First-principles data

compound  symmetry  system  functional  remark  E_vac − E_F [eV]
scandium cobalt tin germanide ScCo4Sn2Ge4  I-42m, no. 121  (100)-oriented surface, film 9.7 angstroms in thickness  r²SCAN  -  4.6
LaC8  P6/mmm  (10-10) surface, 8.6 Å film  HSEsol  -  1.6
Y-Zn-Ga compound YZnGa3  I4mm, no. 107  (100)-oriented surface, film 8.3 angstroms in thickness  HSE  -  4.2
Ir-In compound IrIn3  Cmcm, no. 63  (010)-oriented surface, film 9.6 angstroms in thickness  optPBE-vdW  -  4.1
niobium bromide Nb3Br8  -  two-dimensional structure  r2SCAN+SOC  doubtful  4.5
Ti-Ru-Al compound TiRu6Al5  Cmmm, no. 65  (010)-oriented surface, film 12.7 angstroms in thickness  GGA-PBEsol  -  4.8
Ti-Co-In compound Ti2CoIn  C2/m, no. 12  (110)-oriented surface, film 9.0 angstroms in thickness  GGA-PBEsol  -  3.3
MgRuNiGa  F-43m  (110) surface, 4.2 Å film  GGA-PBEsol  -  3.9